{"compound": "a C dangling bond (backed by three Si) with added OH near the interface of SiO2 on the polar faces of 4H-SiC", "system": "0.9 Å into the 4H-SiC from interface 2, the C face, (000-1), of 4H-SiC against SiO2", "method": "HSE06", "remark": "one site in one model; a lower structure may be missing; this method missed its lab check", "(+1/0) charge transition level above the VBM of 4H-SiC [eV]": 0.00}
{"compound": "an O vacancy near the interface of Al2O3 on 4H-SiC(0001)", "system": "3.4 Å into the amorphous Al2O3 from interface 1, the Si face, (0001), of 4H-SiC against Al2O3, at a site bonded to 3 Al", "method": "HSE06", "remark": "one site in one model; includes a wider rearrangement of the stack; not converged with the cell's size; a lower structure may be missing; this method missed its lab check", "(+2/0) charge transition level above the VBM of 4H-SiC [eV]": 2.15, "depth of the +2/0 charge transition level below the conduction band edge of 4H-SiC [eV]": 0.99, "(+2/0) charge transition level above the VBM of amorphous Al2O3 [eV]": 4.07, "E_CBM(a-Al2O3) − ε(+2/0) [eV]": 1.37}